SiHCl3(ad) → SiHCl2(ad) + Cl(ad) on Co/Si-terminated CoSi(100) precovered with CO at 3.4 × 10¹⁴ cm⁻², in-plane cell area 1.17 nm² by optB88-vdW//rev-vdW-DF2 (remark: the same calculation in rev-vdW-DF2 missed its lab check on clean surfaces' barriers; only an estimate, as no saddle converged) => reverse activation barrier from the separately adsorbed products 0.57 eV, transition-state energy referenced to the vapor-phase reactant -1.19 eV